Simulation summary

At the rev-vdW-DF2 level, SiH adlayer on the Si-terminated CoSi2 (111) facet (lateral cell area: 1.12 nm²) shows a work function for an areal density of 10.8 adsorbates per nm² of 4.42 eV, a mean Bader charge per adsorbate at 10.8 per nm² of 0.05 e, a work function for an areal density of 13.5 adsorbates per nm² of 4.19 eV and a mean Bader charge per adsorbate at 13.5 per nm² of 0.05 e.
According to optB88-vdW on rev-vdW-DF2 geometries, an ordered monolayer of the carboxylic acid C11H5F17O2 (R-COOH → RCOO* + H*, R = 1H,1H,2H,2H-perfluorodecyl, H* on a surface anion) on bare α-Al2O3(0001) (2.56 molecules per nm², 1 per cell) (remark: not checked against measurements) has a SAM formation energy per molecule vs the unfunctionalized surface and gas-phase precursor (negative if exothermic) of -3.58 eV.
At the PBEsol level, LuRh3C [Pm-3m, cubic] (r2SCAN-relaxed structure) shows a Fermi velocity averaged over the Fermi surface of 4.87 ×10⁵ m/s.
At the rev-vdW-DF2 level, Ga in place of one Cu atom in the top plane of the Cu(111) surface shows a signed vertical distance of Ga above the clean slab's top atoms of 0.26 Å, a deviation of the gallium atom from the regular lattice position of 0.26 Å, a d_min(Ga–Cu) of 2.57 Å, a QTAIM charge of Ga of 0.21 e and a largest atomic displacement in the host lattice of 0.02 Å.